First-principles data

According to r²SCAN, HgIr2O6 in C2/m has an absolute local spin moment on Ir including SOC of 0.55 μB.
According to r²SCAN, YbC2 in I4/mmm has an absolute local spin moment on Yb including SOC of 0.17 μB and a net spin moment with SOC of 0.16 μB per formula unit.
At the r²SCAN level, VCo4Pt in P6/mmm shows an absolute local spin moment on V including SOC of 1.61 μB, an absolute local spin moment on Co including SOC of 1.83 μB, an absolute local spin moment on Pt including SOC of 0.16 μB and a net spin moment with SOC of 5.18 μB per formula unit.
According to r²SCAN, Hf3Zr3FeAl2 in P-62m has an absolute local spin moment on Fe including SOC of 1.43 μB.
At the r²SCAN+rVV10 level, CsCeZnTe3 in Cmcm shows an absolute local spin moment on Ce including SOC of 1.04 μB.
According to r²SCAN+rVV10, NiMn2Te2 in Ibam has an absolute local spin moment on Mn including SOC of 4.20 μB.
According to r²SCAN+rVV10, ReHCl6 in P-1 has an absolute local spin moment on Re including SOC of 1.08 μB.
At the r²SCAN+U+rVV10 level, Ag2PbMnBr8 in P2/m shows an absolute local spin moment on Ag including SOC of 0.22 μB, an absolute local spin moment on Mn including SOC of 4.48 μB and a net spin moment with SOC of 3.40 μB per formula unit.
At the r²SCAN level, HfTiZnGa in I-4m2 shows an absolute local spin moment on Ti including SOC of 0.70 μB.
At the r²SCAN+U+rVV10 level, RbTl2CrBr6 in R-3 shows an absolute local spin moment on Cr including SOC of 2.90 μB and a net spin moment with SOC of 3.00 μB per formula unit.
According to r²SCAN+U, Pb5MnSb2O11 in Cmcm has an absolute local spin moment on Mn including SOC of 4.31 μB.
According to r²SCAN+rVV10, AmSI in R-3m has an absolute local spin moment on Am including SOC of 5.64 μB and a net spin moment with SOC of 5.85 μB per formula unit.
According to r²SCAN, Ni4Pt4Cu in I4/mmm has an absolute local spin moment on Ni including SOC of 0.93 μB, an absolute local spin moment on Pt including SOC of 0.34 μB and a net spin moment with SOC of 4.84 μB per formula unit.
According to r²SCAN, Ce2TaIr4Si3 in P-4m2 has an absolute local spin moment on Ce including SOC of 0.62 μB.
At the r²SCAN+rVV10 level, Ag3PuBr7 in Cm shows an absolute local spin moment on Pu including SOC of 3.88 μB.
According to r²SCAN, Ti2VSb in Ama2 has an absolute local spin moment on V including SOC of 1.47 μB.